Simulation summary

LaGaIrO6 [P-31c] | r²SCAN | magnitude of m_s(Ir) with SOC: 1.05 μB | magnitude of m_s(O) with SOC: 0.16 μB
Ga₃PuB₄O₁₂ [C2] | r²SCAN | magnitude of m_s(Pu) with SOC: 4.28 μB | total spin moment M_spin with spin–orbit coupling (SOC): 4.85 μB per formula unit
IrRaF₆ [R-3] | r²SCAN | magnitude of m_s(Ir) with SOC: 0.03 μB | total spin moment M_spin with spin–orbit coupling (SOC): 0.05 μB per formula unit
SrIrCl6 [C2/c] | r²SCAN+rVV10 | magnitude of m_s(Ir) with SOC: 0.05 μB | total spin moment M_spin with spin–orbit coupling (SOC): 0.11 μB per formula unit
IrNa₂TeO₆ [R3] | r²SCAN | magnitude of m_s(Ir) with SOC: 0.32 μB | total spin moment M_spin with spin–orbit coupling (SOC): 0.48 μB per formula unit
PuCrNaO₆ [P2₁/c] | r²SCAN | magnitude of m_s(Pu) with SOC: 2.24 μB
IrLi₂Na₂O₄ [C2/m] | r²SCAN | magnitude of m_s(Ir) with SOC: 0.30 μB | total spin moment M_spin with spin–orbit coupling (SOC): 0.61 μB per formula unit
URuSi [Pnma] | r²SCAN | magnitude of m_s(U) with SOC: 1.84 μB
Fr2IrF6 [I4/mmm] | r²SCAN | magnitude of m_s(Ir) with SOC: 0.04 μB | total spin moment M_spin with spin–orbit coupling (SOC): 0.08 μB per formula unit
PuScI₆ [C2/m] | r²SCAN+rVV10 | magnitude of m_s(Pu) with SOC: 4.74 μB
KTlOsCl6 [C2] | r²SCAN+rVV10 | magnitude of m_s(Os) with SOC: 1.04 μB
Ir₂AgO₆ [P-31m] | r²SCAN | magnitude of m_s(Ir) with SOC: 0.39 μB
Ti₂TlCl₈ [P-1] | r²SCAN+U+rVV10 | magnitude of m_s(Ti) with SOC: 0.43 μB | total spin moment M_spin with spin–orbit coupling (SOC): 1.00 μB per formula unit
IrAg₂O₄ [C2/m] | r²SCAN | magnitude of m_s(Ir) with SOC: 0.20 μB
CrTl₂Cl₃F [Cmmm] | r²SCAN+U+rVV10 | magnitude of m_s(Cr) with SOC: 3.04 μB
IrAg₂CsCl₈ [P-1] | r²SCAN+rVV10 | magnitude of m_s(Ag) with SOC: 0.21 μB | magnitude of m_s(Ir) with SOC: 0.03 μB | total spin moment M_spin with spin–orbit coupling (SOC): 1.04 μB per formula unit
IrTiCa₂O₆ [P2₁/c] | r²SCAN | magnitude of m_s(Ir) with SOC: 0.10 μB | total spin moment M_spin with spin–orbit coupling (SOC): 0.03 μB per formula unit
IrRaCl₆ [C2/c] | r²SCAN+rVV10 | magnitude of m_s(Ir) with SOC: 0.10 μB
IrMgAc₂O₆ [P2₁/c] | r²SCAN | magnitude of m_s(Ir) with SOC: 0.12 μB | total spin moment M_spin with spin–orbit coupling (SOC): 0.23 μB per formula unit
PuCdMg₂O₆ [R3] | r²SCAN | magnitude of m_s(Pu) with SOC: 0.00 μB | total spin moment M_spin with spin–orbit coupling (SOC): 0.00 μB per formula unit
Sn₂CuCoZr₂ [P3m1] | r²SCAN | magnitude of m_s(Co) with SOC: 0.73 μB
UCrSr₂O₆ [P2₁/c] | r²SCAN+U | magnitude of m_s(Cr) with SOC: 2.44 μB | magnitude of m_s(U) with SOC: 0.81 μB
IrAuF₆ [P-1] | r²SCAN+rVV10 | magnitude of m_s(Ir) with SOC: 0.36 μB | total spin moment M_spin with spin–orbit coupling (SOC): 1.45 μB per formula unit
IrZnLa₂O₆ [R-3] | r²SCAN | magnitude of m_s(Ir) with SOC: 0.08 μB | total spin moment M_spin with spin–orbit coupling (SOC): 0.17 μB per formula unit